At the r2SCAN level, solute Mo atoms in intermetallic Ni2Al3 [#164] (rich limits from the elemental reference phases or the onset of spontaneous vacancy formation, neglecting secondary compound phases) (remark: this method missed its lab check; this route is in doubt) shows an equilibrium activation energy of diffusion by Ni vacancies, from its most stable site (Ni-rich) of 5.68 eV, an equilibrium activation energy of diffusion by Al vacancies, from its most stable site (Ni-rich) of 2.89 eV, an equilibrium activation energy of diffusion by Ni vacancies, from its most stable site (Al-rich) of 2.11 eV and an equilibrium activation energy of diffusion by Al vacancies, from its most stable site (Al-rich) of 4.64 eV.
According to PBEsol on r2SCAN geometries, solute Fe atoms in dinickel silicide (Ni2Si) [#62] (rich limits from the elemental reference phases or the onset of spontaneous vacancy formation, neglecting secondary compound phases) (remark: the same calculation in r2SCAN missed its lab check) has an equilibrium activation energy of diffusion by Ni vacancies, from its most stable site (Ni-rich) of 2.91 eV and an equilibrium activation energy of diffusion by Ni vacancies, from its most stable site (Si-rich) of 1.65 eV.